Computed values

When CaLaMgTaO6 in Pc is calculated with r2SCAN meta-GGA, the ΔH_f is -3.40 eV per atom.
We ran r2SCAN+U on Y2AgNiO5 in Pna21 and found that its ΔH_f is -2.43 eV per atom.
We ran r2SCAN meta-GGA on Ge3O5 in P21/c and found that its ΔH_f is -1.68 eV per atom.
We ran r2SCAN meta-GGA on HfZr2C in Cm and found that its ΔH_f is -0.56 eV per atom.
We ran r2SCAN+rVV10 on BiSnF5 in P21/c and found that its ΔH_f is -2.56 eV per atom.
We ran HSE06+D3 on AgVO2(NO3) in P21/m and found that its ΔH_f is -1.06 eV per atom.
When Nb7B2 in P4/mbm is calculated with r2SCAN meta-GGA, the ΔH_f is -0.32 eV per atom.
When AlMo3O6 in P-62m is calculated with r2SCAN meta-GGA, the ΔH_f is -1.88 eV per atom.
We ran r2SCAN+rVV10 on RuSbS in P21/c and found that its ΔH_f is -0.55 eV per atom.
When Au2IrO3 in Pm is calculated with r2SCAN meta-GGA, the ΔH_f is -0.47 eV per atom.
When Ag5BiSeS3 in P21 is calculated with r2SCAN+rVV10, the ΔH_f is -0.20 eV per atom.
We ran r2SCAN meta-GGA on MnHf2TaN5 in P1 and found that its ΔH_f is -1.44 eV per atom.
We ran DFT (PBEsol) on CoNi4PdB2 in Pmn21 and found that its ΔH_f is -0.23 eV per atom.
We ran r2SCAN+rVV10 on PbAuScO5 in P4212 (non-spin-polarized) and found that its ΔH_f is -1.63 eV per atom.
When Zn4Be3Se7 in R3 is calculated with r2SCAN+rVV10, the ΔH_f is -0.86 eV per atom.
When Y2Mg4C3Se in P-3m1 is calculated with r2SCAN meta-GGA, the ΔH_f is -0.26 eV per atom.
We ran r2SCAN meta-GGA on CoSn2Si2 in Pmmn and found that its ΔH_f is -0.12 eV per atom.
We ran r2SCAN meta-GGA on SrMoFe in Imma and found that its ΔH_f is 0.71 eV per atom.
We ran r2SCAN+rVV10 on GeMoSe5 in P-1 and found that its ΔH_f is -0.43 eV per atom.
When Bi2Sc4Se9 in C2/m is calculated with r2SCAN+rVV10, the ΔH_f is -1.41 eV per atom.
We ran r2SCAN meta-GGA on Ba3Ca2(BO3)3Cl in C2221 and found that its ΔH_f is -3.06 eV per atom.
We ran r2SCAN meta-GGA on Mn22GaB6 in Imm2 and found that its ΔH_f is -0.15 eV per atom.
We ran r2SCAN meta-GGA on Sr2CrRuO6 in R-3 and found that its ΔH_f is -2.43 eV per atom.
Experiment gives TiO (phase not stated) a formation enthalpy of -519.7 kJ/mol (298 K). We ran r2SCAN+U on TiO in Pm-3m (no spin) and found that its ΔH_f is -2.46 eV per atom.
When PbGeI3 in P-3m1 is calculated with r2SCAN+rVV10, the ΔH_f is -0.48 eV per atom.
When ordered Ga0.75Al1.25O3 in P-1 is calculated with r2SCANh, the ΔH_f is -2.87 eV per atom.
We ran r2SCAN meta-GGA on CaAu3BiF2 in P21/m and found that its ΔH_f is -1.76 eV per atom.
In the lab, CrS (C2/c) shows a formation enthalpy of -155.65 kJ/mol, or -0.8066 eV/atom (monoclinic, 298 K). We ran r2SCAN meta-GGA on monoclinic CrS and found that its ΔH_f is -0.88 eV per atom.
We ran r2SCAN+rVV10 on CdAl3Sb5 in P-4 and found that its ΔH_f is -0.13 eV per atom.
We ran r2SCAN+rVV10 on Ta2Ni5Ir2Se in I4/mmm and found that its ΔH_f is -0.46 eV per atom.
We ran r2SCAN meta-GGA on Ba3Y2Ir2O12 in Pn-3m and found that its ΔH_f is -2.41 eV per atom.
We ran r2SCAN+U+rVV10 on CoInTeO5 in P-1 and found that its ΔH_f is -1.40 eV per atom.